First-principles data

| crystal | space group | functional | product of resistivity and electron mean free path along the least favourable axis [×10⁻¹⁶ Ω m²] |
|---|---|---|---|
| Fe5NiIr4 | P4/mmm | r2SCAN | 18.8 |
| Sr2CaPt4Zn3 | P-4m2 | r2SCAN | 22.8 |
| Ta4C3 | C2/m | r2SCAN | 21.3 |
| NiPt3Ge4 | Pm | r2SCAN | 23.2 |